(110)-oriented ordered IrIn$_{0.5}$Ga$_{0.5}$ surface in P4/mmm, no. 123, slab thickness = 8.4 Å
functional: PBEsol
surface energy per unit area: 1.73 J/m2

(010)-oriented TlHClBr surface in Cm, no. 8, slab thickness = 7.5 Å
functional: PBEsol
surface energy per unit area: 0.09 J/m2

Rh3Pt7 in C2/m, (100) surface, 13.7 Å film
functional: PET-MAD-S 1.6 (machine-learned potential)
surface energy per unit area: 2.23 J/m2

(110)-oriented Nb$_4$VIr$_5$ surface in P4/mmm, no. 123, slab thickness = 6.0 Å
functional: HSE12
remark: doubtful: it includes the strain energy of another functional's geometry
surface energy per unit area: 3.15 J/m2

(100)-oriented AuAg$_2$ surface in Immm, no. 71, slab thickness = 10.0 Å
functional: HSE06
remark: doubtful: it includes the strain energy of another functional's geometry
surface energy per unit area: 0.95 J/m2

(100)-oriented Ta$_2$WMo$_8$ surface in C2/m, no. 12, slab thickness = 15.5 Å
functional: PET-OMat-S (machine-learned potential)
surface energy per unit area: 3.10 J/m2

AlZrTaO6 in P42nm, (100) surface, 9.3 Å film
functional: MS0
remark: doubtful: it includes the strain energy of another functional's geometry
surface energy per unit area: 1.19 J/m2

(110)-oriented Sr$_2$In$_3$Bi$_2$ surface in C2/m, no. 12, slab thickness = 4.7 Å
functional: r2SCAN
surface energy per unit area: 0.42 J/m2

Ti5Ni6Al in Immm, (001) surface, 6.0 Å film
functional: MACE-MPA-0 (machine-learned potential)
surface energy per unit area: 1.78 J/m2

Au2Sn3 in P63/mmc, (0001) surface, 13.1 Å film
functional: PET-MAD-S 1.6 (machine-learned potential)
surface energy per unit area: 0.64 J/m2

(100)-oriented Ba$_2$Bi$_2$S$_5$ surface in C2/m, no. 12, slab thickness = 11.8 Å
functional: HSE06
surface energy per unit area: 0.22 J/m2

(110)-oriented La$_2$NSeF surface in C2/m, no. 12, slab thickness = 15.1 Å
functional: PET-MAD-S 1.6 (machine-learned potential)
surface energy per unit area: 0.93 J/m2